Computed values

| Compound | Symmetry | System | Method | Remark | Calculated band-gap energy [eV] | experiment |
|---|---|---|---|---|---|---|
| PtTlAsO6 | P312 | - | DFT-HSE06 | - | 1.72 | - |
| NbScGe | I4/mmm | (001) face, 7.4 Å thin film | DFT-r2SCAN | - | 0.00 | - |
| VGaO4 | C2/m | (001) face, 12.4 Å thin film | DFT-HSE06 | - | 3.67 | - |
| Cs3K3H4F2 | C2 | - | SCAN+rVV10 | - | 3.31 | - |
| LaSb | P4/mmm | (110) face, 8.8 Å thin film | DFT-HSE06 | - | 0.00 | bulk LaSb (NaCl type, Fm-3m): band gap 0 eV (a metal, no gap) |
| ordered GaTe0.25S0.75 | Cm | 2D sheet, 2-layer slab | r2SCAN+D3(BJ) | - | 1.53 | - |
| Nb3Si2 | P4/mbm | (100) face, 10.1 Å thin film | DFT-r2SCAN | - | 0.00 | - |
| ZnNiPtHf | I-4m2 | (100) face, 5.9 Å thin film | HSEsol | - | 0.00 | - |
| Ni2AgIn2 | - | (0001) film, about 10 Å thick (on the ordered crystal's own axes) | optPBE-vdW | - | 0.00 | - |
| Ga8Co2Mn | Cmmm | (110) face, 6.4 Å thin film | PBEsol+DMFT | - | 0.00 | - |
| Ga2Fe2S5 | P6_3/mmc | 2D sheet, 2-layer slab | rVV10 | not the ground state | 0.00 | - |
| BaPd2Au | R-3m | (10-10) surface, 8.0 Å film | HISS | - | 0.00 | - |
| Cu4Pt3 | I4/mmm | (100) face, 6.8 Å thin film | DFT-HSE06 | - | 0.00 | - |
| Zn2BeTe3 | - | (100) surface slab, ~8 Å thick ({110} of the parent cubic lattice), outermost Te replaced by Se | HISS | - | 3.03 | - |
| GaInSSe | P3m1 | 2D sheet, 1 layer thick | HISS | - | 2.66 | - |
| InRuMg2 | P6_3/mmc | - | DFT-HSE06 | - | 0.00 | - |